Computed values

compound; space group; case; functional; result
AgCu₂HfTa₃O₁₁; C2/c; -; r2SCAN+U; formation enthalpy -2.61 eV/atom
Li₂Zr₃N₄; P3̄m1; -; r²SCAN; "smallest principal value of ħω_p 0.62 eV; ratio of the second-largest to the largest principal plasma energy 1; flat-surface solar absorptance 62 %; visible light transmittance of a film 10 nm thick 44 %; plasmonic FOM (−Re ε/Im ε) at 633 nm 0.00; reflectance at 633 nm 30 %"
Cu3TiTa3O11; C2; -; r2SCAN+U; "G 69 GPa; elastic modulus (E) 187 GPa"
ScWB4; P2/m; (10-2) surface; r²SCAN; work function φ 4.28 eV
AlBO₃; C2/c; (201̄) face; r²SCAN; surface energy per unit area 1.24 J m-2
Hg₃ZnAu₈O₁₆; C2; -; r2SCAN+rVV10; "mass density 11.68 g/cm3; energy relative to competing phases 20 meV/atom; cohesive energy 3.25 eV/atom"
Be₅PdTe₆; P4₂/mmc; temperature: 300; Boltzmann equation in r2SCAN; "κl,avg at room temperature (r²SCAN) 24.3 W/m·K; κ_lat along the lowest-conductivity axis (T = 300 K, BTE, r²SCAN) 9.03 W/m·K; κL anisotropy (max/min) at room temperature from the r²SCAN phonon BTE 3.55; average frequency-normalised phonon linewidth at room temperature (Boltzmann transport, r2SCAN) 0.32 %; relative coherence contribution to the lattice thermal conductivity at room temperature (BTE, r2SCAN) 0.79 %"
TaMo8Fe; P4/m; (100) surface; r²SCAN; surface energy per unit area 3.10 J m-2
ZrSnO₄; Cmmm; temperature: 300; r²SCAN; "largest principal value of the r2SCAN BTE lattice thermal conductivity tensor at room temperature 39.30 W/m·K; directionally averaged lattice thermal conductivity κl at room temperature for a monoisotopic composition (Peierls–Boltzmann equation, r2SCAN) 30.31 W/m·K; r2SCAN BTE 4ph share of heat-carrying phonon scattering at room temperature 4.0 %; Λ at κ_cum/κL = 0.5 (r2SCAN phonon BTE, 300 K) 63.3 nm; BTE-calculated LTC along the a axis at room temperature using r2SCAN 25.36 W/m·K; component of the lattice thermal conductivity tensor along b at room temperature (DFT-r2SCAN, BTE) 23.70 W/m·K"
InAl₂BiSb₂; I4̄m2; -; r2SCAN+rVV10; "mean linear thermal expansion coefficient at room temperature within the full quasi-harmonic approximation (r2SCAN) 4.9 ppm/K; degree of cancellation of the positive thermal expansivity contribution by negative-γ phonon modes at room temperature (r2SCAN meta-GGA) 31 %"
PoTe; Fm3̄m; -; r2SCAN+rVV10; "current spin polarisation (positive for majority spin) 0.00 %; square root of the Fermi-surface average of v_F² 17.20 10⁵ m/s; min. plasma freq. over all directions 11.28 eV; resistivity × mean free path (ρλ) 6.7 10⁻¹⁶ Ω m²; ρλ along the best axis 6.7 10⁻¹⁶ Ω m²; highest ρλ among the transport axes 6.7 10⁻¹⁶ Ω m²"
Hf₂ON₂; P3̄c1; -; HSE06; magnetic moment 0.00 μ_B/atom